DFT results

When the reaction Sn(CH3COO)4* → Sn vacancy + Sn(CH3COO)4(g) at a top Sn atom (originally bonded to 6 F) on (001) surface of SnF4 (A = 1.65 nm² per surface cell) is calculated with HSE06-D3(BJ)//r2SCAN+rVV10 (remark: not checked against measurements), the ΔE_des of the etch product is 3.89 eV.

We ran ωB97M-V//r2SCAN+rVV10 on the etch step *Ga + *AsH + HCl(g) + H2O(g) → *Ga-Cl + *AsH-H + H2O(g) (HCl splitting its H-Cl bond over Ga and AsH, with H2O as the proton's relay) on fully OH- and H-capped GaAs(110), with one OH atop each uppermost Ga and one H atop each uppermost As (A = 1.35 nm² per surface cell) (remark: not checked against measurements; other bonds change too; the surface is metastable, as it has a lower form) and found that its reaction energy from the separated reactants to the separated products, at the best site found is -0.17 eV.

When the recoil ejection of Al from the surface of surface obtained by adding 6.7 Cl atoms per nm² to bare Al(110) (outward kick perpendicular to the surface on the Al atom (7 Al-Al plus 2 Al-Cl surface bonds, 2.08 Å below the top atom), 0.90 nm² supercell at 0 K, one trajectory after 8.192 eV recoil) is calculated with r2SCAN molecular dynamics, the polar angle of the AlCl2 flight direction upon escape from the surface is 0 degrees, the parallel kinetic energy E_∥ of AlCl2 on clearing the surface is 0.00 eV, the rovibrational kinetic energy of AlCl2 as it clears the surface is 1.03 eV, the kinetic energy of the substrate when the AlCl2 group clears the surface is 0.63 eV and the displacement of the most displaced slab atom as the departing AlCl2 clears the surface is 0.67 Å.

When a Mo interstitial (Mo_i) in zinc-blende cadmium telluride is calculated with DD-RSH-CAM (remark: a lower state may be missing; spin-orbit coupling matters here, and is left out; less sure for a partly filled d or f shell; a charge may not be stable; this method missed its lab check), the (+2/+3) thermodynamic transition level above the valence band edge is 0.12 eV and the (+2/+3) thermodynamic transition level below the conduction band edge is 1.84 eV.